Computed values

Nb2CoSb (P2_1/m) by DFT (LDA) => total magnetic moment per atom 0.16 μ_B/atom
Sr4CuAuSb2 (P4/mmm) by optB88-vdW => wavenumber of the lowest-lying optical phonon at the Brillouin zone centre (negative if imaginary) 48.75 cm-1
PNO (Cc) by HSE06+BSE => binding energy E_bind of the lowest momentum-direct exciton 1.685 eV, energy of the lowest optically active exciton 5.807 eV, refractive index n at 589 nm with electron-hole interaction 1.816
ordered Hg0.2Mg0.4Zn0.4Se0.2Te0.8 (Cm) by PET-OMat-S+D3(BJ) (machine-learned potential) => ΔHf -0.53 eV/atom